r²SCAN+U run on TiCrLiO4 [Pmc21] finished: energy of formation = -2.78 eV per atom
DFT (r2SCAN) run on AlCe2Si3 [Imm2] finished: energy of formation = -0.68 eV per atom
DFT-PBE run on rock salt NiO finished: energy of formation = -0.63 eV per atom [measured: formation enthalpy -58.4 kcal/mol (NaCl type, 298 K)]
DFT (r2SCAN) run on Th2(CN2)N2 [P-3m1] finished: energy of formation = -1.47 eV per atom
DFT (r2SCAN) run on Co7Nb6As7 [R3] finished: energy of formation = -0.46 eV per atom
r²SCAN+U run on FePO4·H2O [C2/c] finished: energy of formation = -1.85 eV per atom
DFT (r2SCAN) run on BeUSi [P63/mmc] finished: energy of formation = -0.36 eV per atom
DFT (r2SCAN) run on PdMnGe [Pnma] finished: energy of formation = -0.38 eV per atom
DFT (r2SCAN) run on Sn2ZnGd [P4/nmm] finished: energy of formation = -0.47 eV per atom
hybrid DFT (HSE06) run on OsScSr2O6 [C2/m] finished: energy of formation = -2.61 eV per atom
r²SCAN+U run on Co2Li2O5 [P-1] finished: energy of formation = -1.37 eV per atom
DFT-PBE run on geikielite (TiMgO3) [R-3] finished: energy of formation = -2.95 eV per atom [measured: formation enthalpy -1576.2 kJ/mol]
DFT (r2SCAN) run on Li3AlTiO5 [Pna21] finished: energy of formation = -2.86 eV per atom
DFT (r2SCAN) run on Be3FeTc2 [P63/mmc], without spin polarization finished: energy of formation = -0.23 eV per atom
DFT (r2SCAN) run on Th4C3 [Pm-3m] finished: energy of formation = -0.31 eV per atom [measured: ThC0.75 (alloy, Fm-3m): formation enthalpy -16.6 kcal/mol (298 K, oxygen bomb calorimetry)]
DFT (r2SCAN) run on ZnLiBO3 [P-1] finished: energy of formation = -2.26 eV per atom